With GGA-PBEsol, we obtain for Ti₂Pd₂Ni₂InAl in P-4m2, No. 115 (remark: without LO-TO splitting) a highest optical phonon frequency at Γ of 313 1/cm.
Calculations on CsHO in Cmc2₁, No. 36 ((001) in-plane biaxial strain of +3%) with HSE06 (remark: without LO-TO splitting) yield a highest optical phonon frequency at Γ of 3784 1/cm.
Calculations on SrSnF₆ in Fm-3m, No. 225 with GGA-PBEsol (remark: without LO-TO splitting) yield a highest optical phonon frequency at Γ of 601 1/cm.
With MACE-MPA-0 (machine-learned potential), we obtain for In2AlGaO4 in C2 (remark: without LO-TO splitting) a highest optical phonon frequency at Γ of 707 1/cm.
Calculations on Sr2SSe in R-3m with r²SCAN (remark: without LO-TO splitting) yield a highest optical phonon frequency at Γ of 212 1/cm.
Calculations on Zr₆BSi₂ in P-62m, No. 189 with GGA-PBEsol (remark: without LO-TO splitting) yield a highest optical phonon frequency at Γ of 513 1/cm.
With r²SCAN, we obtain for Ir₂Cu₂Pt in C2/m, No. 12 (remark: without LO-TO splitting) a highest optical phonon frequency at Γ of 241 1/cm.
With MACE-MPA-0 (machine-learned potential), we obtain for Zr₃Nb₂TiN₆ in P3m1, No. 156 (remark: without LO-TO splitting) a highest optical phonon frequency at Γ of 622 1/cm.
Calculations on Sr₂Mg₂HfScPt₄ in C222, No. 21 with GGA-PBEsol (remark: without LO-TO splitting) yield a highest optical phonon frequency at Γ of 311 1/cm.
Calculations on PtRh2Ga in Cmmm with r²SCAN (remark: without LO-TO splitting) yield a highest optical phonon frequency at Γ of 245 1/cm.
Calculations on CaLa2ZrO6 in R3 (on the lattice of SrLa2ZrO6) with r²SCAN (remark: without LO-TO splitting) yield a highest optical phonon frequency at Γ of 601 1/cm.
Calculations on ZrTi2CuN in P4/mmm with GGA-PBEsol (remark: without LO-TO splitting) yield a highest optical phonon frequency at Γ of 694 1/cm.